DFT results

Crystal  Symmetry  Functional  DMFT luminous transmittance of a 10 nm thick metallic film [%]  Band gap in the paramagnetic state (DMFT optics) [eV]  Optical spectral weight ratio SW_DMFT/SW_band (0.5 eV cutoff) [%]  α(5000 nm) from DMFT [per μm]  DMFT reflectance at 5000 nm [%]  Flat-surface solar absorptivity calculated by DMFT [%]
NaMn₂Te₃  P6₃/mmc  r2SCAN+DMFT at 600 K with no U on the anions and a fixed double counting  45  0.0  103  16.0  72  61